First-principles data

Task: estimate the PBE result for B2 ScAl (space group Pm-3m) (+2.4% biaxial strain in the (001) plane).
Answer: volume 19.6 Å3/atom